## ordered MgSi0.5Ge0.5O3 (space group Cm, monoclinic)
DFT-PBEsol results
mean atomic volume: 9.7 Å³/atom

## In2GaP2As (space group P3m1, trigonal), Te substituting for P (Te_P) (next to 3 Ga and 1 In), 12.5% Te doping
DFT-r2SCAN results
unit cell dimension a: 4.185 angstrom
lattice constant c: 10.18 angstrom
⟨dNN⟩ (dopant site, 4-fold coordination): 2.802 angstrom
relative variation of the volume per atom: 3.932 %

## vacancy-ordered double perovskite cesium hexachloroplumbate(IV) (space group Fm-3m, cubic), (111)-oriented surface, 6.3 Å slab
DFT-PBE results
CBM depth below vacuum: 5.30 eV

## Yb2SO (space group P4/mmm, tetragonal)
revTPSS results
mean atomic volume: 18.0 Å³/atom